A neutral missing Si atom (next to 1 C) in trigonal CSi₃ (P3m1) (36-site supercell, μ_C at the C-rich limit) was studied in AM05 (remark: doubtful: it includes the strain energy of another functional's geometry), where its E_f equals -0.81 eV.

Within PBE+D3(BJ), a two-dimensional (2D) nanosheet of rhombohedral gallium sulfide (GaS) (R-3m) (1 ML) is found to have an electron affinity χ of 3.72 eV.